r²SCAN run on Nb2Ge (I4/mcm) finished: cell volume per atom = 17.0 Å^3/atom
r2SCAN+rVV10 run on ordered Mg0.5Cd2.5As2 (No. 88) finished: cell volume per atom = 25.1 Å^3/atom